Simulation summary

LDA run on TaCoAl₂ intermetallic in I4/mmm (remark: not the ground state) finished: average DOS within approximately ±0.2 eV of the Fermi level = 1.089 states/eV per atom, average Fermi velocity = 2.602 10⁵ m/s, spin polarisation of the electronic states near the Fermi level = -4.59 %, largest local spin magnetic moment μ_spin = 0.093 μB
r2SCAN+D3(BJ)-ATM+SOC run on InB₅N₆ in P3m1 finished: average DOS within approximately ±0.4 eV of the Fermi level = 0.132 states/eV per atom
WC run on Fe₉PtNi₂ intermetallic in P4/mmm, at 15 GPa finished: average DOS within approximately ±0.4 eV of the Fermi level = 1.203 states/eV per atom, spin polarisation of the electronic states near the Fermi level = -25.73 %, largest local spin magnetic moment μ_spin = 2.460 μB
HSE06@PBE run on In₂GeSiO₇ in Cm, +2% biaxial strain in the (001) plane finished: theoretical E_gap = 4.13 eV